DFT results

compound; symmetry; theory; result
F2IRbTl2; P2_1/m; HSE06; "calculated least direct gap 3.77 eV; calculated band gap with spin-orbit coupling 3.33 eV; calculated least direct gap with spin-orbit coupling 3.43 eV"
Na2O6OsY; P2_1/c; HSE06; calculated least direct gap 0.81 eV
BaPtS6; P-1; r2SCAN+rVV10; "calculated least direct gap 1.68 eV; calculated band gap with spin-orbit coupling 1.59 eV"
Ca2Na3NpSe6; C2/m; HSE06; calculated least direct gap 1.27 eV